Calculated properties

crystal  symmetry  system  functional  remark  result
F-covered Cu(111) at a coverage of 4.6 F atoms/nm², starting from the clean surface  -  removal of one surface atom as Cu(g), periodic surface cell, 0.66 nm² in area  rev-vdW-DF2//r²SCAN+rVV10  not checked against measurements; an upper bound  energy cost of removal at the easiest site found, with any ligands abstracted from the surface 3.92 eV
gaseous IrCp(CO)(thf)  -  thf: tetrahydrofuran  PBE0-D3(BJ)  -  shortest Ir-C bond length (center to ligand) 1.806 Å; longest Ir–C distance from central atom to ligand 2.303 Å; coordination bond length Ir-O, central atom to ligand 2.136 Å; IAO atomic charge at the Ir center 0.56 e; Q_Bader of the central Ir 0.51 e
decomposition of surface-bound WOI2 to surface-bound WI2 and oxygen adatom on W(110)  -  -  r²SCAN+rVV10//rev-vdW-DF2  this method puts whole depositions too far uphill; a bond is so stretched that an adsorbate may be little more than its pieces  reaction energy with each species adsorbed separately -0.83 eV
the reaction H2* → 2 H* on Ru(0001) precovered with 9.8 CO per nm²  -  1.02 nm² cell  rev-vdW-DF2  -  TS bond distance of the cleaving H–H bond 1.18 Å; imaginary frequency of the transition state (magnitude, rigid slab) 806 1/cm; transition-state net Bader charge of the adsorbate -0.09 e; ZPE correction to the forward barrier -0.09 eV
single Cu adatom on Co(0001) with Cr in a quarter of its top layer  -  -  RPBE  the same calculation in r2SCAN+rVV10 missed its lab check on metal adatoms; the added element's arrangement is assumed  adatom adsorption energy, E_ads = E(slab+atom) − E(slab) − E(atom) -2.719 eV
NH3 + Cl → NH2 + HCl reaction with all species adsorbed on Al/Sc-terminated Al3Sc(111)  -  -  harmonic transition-state theory on RPBE//rev-vdW-DF2  -  log₁₀(k1/s⁻¹), forward step, per site with θ = 1 for each adsorbed reactant, T = 200 °C -3.6; log₁₀(k1/s⁻¹), forward step, per site with θ = 1 for each adsorbed reactant, T = 300 °C -1.0; log₁₀(k1/s⁻¹), forward step, per site with θ = 1 for each adsorbed reactant, T = 400 °C 0.9; log10 of the backward rate constant in site⁻¹ s⁻¹ at 300 °C and unit coverages 9.7
an isolated pair of neutral P and Kr atoms  -  lowest electronic state found, positive if the Kr end is positive  scalar-relativistic r²SCAN  -  dipole moment μ at an interatomic distance of 1.8 Å 3.77 D; dipole moment μ at an interatomic distance of 2 Å 3.53 D; dipole moment μ at an interatomic distance of 2.2 Å 3.16 D; dipole moment μ at an interatomic distance of 2.4 Å 1.82 D; dipole moment μ at an interatomic distance of 2.6 Å 1.32 D; dipole moment μ at an interatomic distance of 2.8 Å 0.90 D
gas-phase dissociative ionization e⁻ + AuMe(CNMe) → Au(CNMe) + CH3⁺ + 2 e⁻  -  CNMe: methyl isocyanide  PBE0-D3(BJ)//ωB97X-D3(BJ)  not checked against measurements  thermochemical reaction threshold ΔE(0 K) 13.44 eV
gas-phase dissociative ionization e⁻ + BCl2(SMe) → BCl2 + SMe⁺ + 2 e⁻  -  -  CCSD(T)//ωB97X-D3(BJ)  not checked against measurements  thermochemical reaction threshold ΔE(0 K) 13.65 eV
amorphous mixed oxide of indium, gallium and zinc in the atomic proportions 2:2:1  -  O atom (bonded to 2 Ga and 2 Zn at 1.92 to 2.13 Å), undefected host, quenched structure no. 6  HSE06 on r²SCAN geometries  such values missed their lab check; a learned potential made the glass  C_Q (e²qQ/h) of ¹⁷O -3.46 MHz
amorphous InZnO_x (In/Zn = 2/1)  -  In atom (neighbours O at 2.06, 2.08, 2.10, 2.19 and 2.23 Å; nearest metal Zn at 3.20 Å; 4.65 Å from the defect) at an O vacancy (charge +1; the missing O was bonded to 1 In and 3 Zn; nearest metals Zn at 1.9 Å, Zn at 2.4 Å, In at 2.4 Å, Zn at 2.5 Å and In at 3.3 Å)  LAK on r²SCAN geometries  not checked against measurements; a learned potential made the glass; the isotropic part lacks core polarization; this form is never the stable one in HSE06  isotropic ¹¹⁵In HFCC -39.1 MHz; A_min(¹¹⁵In) (hyperfine principal value of smallest magnitude) -38.3 MHz; ¹¹⁵In hyperfine interaction along the principal axis of second-strongest coupling -39.3 MHz; largest-magnitude eigenvalue of the In-115 hyperfine matrix -39.6 MHz
anatase (titania)  -  Ti-site vacancy, energetically preferred configuration in each charge state  hybrid DFT (HSE06)  a doubtful state; an unsure charge correction; not checked against measurements  pressure coefficient of ε(0/-4) − EV -5 meV/GPa; pressure dependence of the (0/-4) level depth below EC, d(EC − ET)/dP 4 meV/GPa
alpha-quartz germanium oxide  P3121, no. 152  S on the O site, charge 0, atom: O with 2 Ge at 1.75 Å, 3.0 Å from the defect  DFT (r2SCAN)  -  O Bader charge q (ground state) -1.27 e; shift in the QTAIM atomic charge of O from its value in the defect-free crystal -0.01 e
hexagonal gallium(III) nitride  -  Sn-N pair (Sn_Ga–N_i), charge 0, atom: N with 1 N at 1.57 Å, 2 Ga at 1.83 to 2.00 Å and 1 Sn at 2.08 Å, part of the defect  HSE06 ΔSCF on r²SCAN geometries  such values missed their lab check  N 1s binding energy shift with respect to the pristine bulk -0.35 eV
gas-phase reaction Ir(allyl)(CO)2 → Ir(CO)2 + allyl  -  -  a collision-limit estimate on ωB97M-V//PBE0-D3(BJ)  not checked against measurements; spin-orbit coupling is treated only roughly  log₁₀ of the upper-bound high-pressure-limit rate coefficient in s⁻¹ at 200 °C -16.8; log₁₀ of the upper-bound high-pressure-limit rate coefficient in s⁻¹ at 300 °C -10.6; log₁₀ of the upper-bound high-pressure-limit rate coefficient in s⁻¹ at 400 °C -6.2
NbPd2  Immm, no. 71  -  RPBE  -  length of lattice vector a 2.8734 Å; b-axis lattice constant 3.9707 Å; c lattice constant 8.5304 Å